Mo at the Rh Σ3 (112)[1-10] symmetric tilt GB (fcc), A = 0.71 nm² per solute by DFT (r2SCAN) (remark: only its sign was checked against measurements) → Rice-Wang change in work of separation per solute atom, solute at its most stable site on either fracture surface (negative if embrittling) -0.26 eV, change in work of separation per unit area (solute at its most stable site on either fracture surface) -0.06 J m⁻²
amorphous Ta2O5 with 4.7 OH per nm², reaction O-H* + Hf(NMe2)4 → O-Hf(NMe2)3* + HNMe2 (Hf(NMe2)4 = tetrakis(dimethylamido)hafnium) at a full inhibitor layer of bis(dimethylamino)dimethylsilane (bound by SiMe2(NMe2)2 + H* → SiC4H12N* + C2H7N; 3.1 per nm²), less one molecule per cell,, 1.27 nm² cell, gas at 10 Pa by transition-state theory on rev-vdW-DF2//r2SCAN+rVV10 (remark: not checked against measurements; from a constrained structure, not a true saddle; one patch of a glass that a learned potential made; the slab has a lower form; with estimated vibrations) → lg(r_net / s⁻¹) per site, competing pathways excluded, T = 150 °C -5.3, lg(r_net / s⁻¹) per site, competing pathways excluded, T = 250 °C -5.6, lg(r_net / s⁻¹) per site, competing pathways excluded, T = 350 °C -5.7
thermal ALD of RuAl on Al-terminated RuAl(100) from Ru(chd)(CO)3, then Al(C2H5)3, doses: 10 Pa for 2 s then 100 Pa for 10 s, with 5 s purges, chd: 1,3-cyclohexadiene by a mean-field microkinetic model on rev-vdW-DF2 (worse than guessing on published processes) (remark: this model missed its lab check; growth from the precursor alone may be false; the model has no sink for the precursor's carbon, so any that stays limits growth; unlimited, CVD-like growth from an endless supply of gas, off the film's composition, with solid Al2O3 favoured; the co-reactant alone keeps depositing its own metal) → net GPC (Al, 400 °C) 18000 atoms/nm², net GPC (Ru, 400 °C) 0.16 atoms/nm²
the reaction IrCl(CO)3(g) + 1/4 [AlH(CH3)2]2(g) → Ir(s) + 1/2 Al(CH3)Cl2(g) + 3 CO(g) + 1/2 CH4(g) by rev-vdW-DF2 (remark: this method missed its lab check, putting depositions too far uphill) → ΔE_elec of reaction 0.66 eV, reaction free energy at 200 °C with each gas at 1 bar -1.23 eV, reaction free energy at 300 °C with each gas at 1 bar -1.60 eV, reaction free energy at 400 °C with each gas at 1 bar -1.96 eV